[RPBE ΔSCF on r²SCAN+rVV10 geometries] pristine TiN (100) facet, surface Ti atom (bonded to 5 N, and to F of the adsorbate; 0.1 Å below the adsorbate-free surface's top heavy atom; one of 2 alike) beside reacted octafluorocyclobutane (split into C4F6 (on Ti) and 2 × F (on Ti)), surface coverage 0.86 nm⁻² (remark: its lab check passed, but had no case like this; its calibration, in a metal, may not carry over; other products may be lower): core-level Ti 2p3/2 binding energy (from the Fermi level, calibrated to one measured line) = 454.85 eV